Simulation summary

We ran rev-vdW-DF2 on Hf in place of one Ti atom 4.2 Å below the TiN(100) surface and found that its height of Hf above the clean surface's top atoms is -4.25 Å, its displacement of Hf from the lattice site is 0.00 Å, its distance from Hf to the nearest N is 2.15 Å, its distance from Hf to the nearest Ti is 3.00 Å, its Bader charge of Hf is 1.98 e and its largest displacement of a host atom is 0.07 Å.